Calculated properties

- Sn4S3Te5 (space group Pm), on the lattice of W4S3Te5: rev-vdW-DF2 electronic DOS in a window of about ±0.4 eV centered on the Fermi energy 0.431 states/eV per atom
- ZrNbN2 (space group P3m1, #156), +4.5% shear deformation between [11-20] and [1-100]: DFT (LDA) electronic DOS in a window of about ±0.4 eV centered on the Fermi energy 0.408 states/eV per atom
- Fe3S4 (space group Fd-3m, #227): DFT (LDA) electronic DOS in a window of about ±0.4 eV centered on the Fermi energy 1.015 states/eV per atom, spin polarization near E_F -32.12 %, largest atomic spin magnetic moment 1.201 μ_B
- Si (space group Pm-3m), at 10 GPa: LAK electronic DOS in a window of about ±0.4 eV centered on the Fermi energy 0.368 states/eV per atom